1. gadolinium scandate (GdScO3) [R-3c]: r2SCAN hole mass (in the ab plane) 1.4 m_e, hole mass (along c) 0.61 m_e